Calculated properties

Compound  Case  Method  Remark  Site-averaged Ga 1s binding energy shift ΔEB neglecting final-state effects for the 10 atoms with a first coordination shell of 4 O, relative to the overall Ga average [eV]  Site-averaged Ga 1s binding energy shift ΔEB neglecting final-state effects for the 12 atoms with a first coordination shell of 5 O, relative to the overall Ga average [eV]
a-InGaZnO4  24 Ga atoms, defect-free, quenched sample 6  r²SCAN  not checked against measurements; a learned potential made the glass  -0.02  0.00